DFT results

compound  case  theory  remark  infrared intensity (per cell, field normal to the surface) [km/mol]
OH-terminated α-cristobalite SiO2(101) with 4.9 single Si-OH groups per nm²  band of the O-H stretch of OH bonded to Si (one mode per cell) at the reacting site after the step Ge-O-H* + HfCl4 → Ge-O-HfCl3* + HCl (earlier: GeCl4 binds at O-H and loses Cl as HCl, then H2O replaces the grafted group's Cl with OH, releasing HCl (three times)), lateral cell size 1.6 nm²  DFT-PBEsol  not checked against measurements; the product may have lower forms  0.0